Simulation summary

Task: estimate the r²SCAN with semicore states result for an O atom (bonded to 1 In and 2 Ga at 1.85 to 2.24 Å) in amorphous InGaZnO4 of low density (4.75 g/cm³) (defect-free, quenched sample 2) (remark: such values missed their lab check; a learned potential made the glass).
Answer: ¹⁷O quadrupole coupling C_Q (eQV_zz/h) -4.93 MHz

Task: estimate the r²SCAN with semicore states result for an O atom (bonded to 1 In, 2 Ga and 1 Zn at 1.91 to 2.34 Å) in amorphous oxide with a metal composition of In:Ga:Zn = 1:3:2 (quenched structure 4, no defects) (remark: such values missed their lab check; a learned potential made the glass; the sign means little, as η is near 1).
Answer: ¹⁷O quadrupole coupling C_Q (eQV_zz/h) -2.04 MHz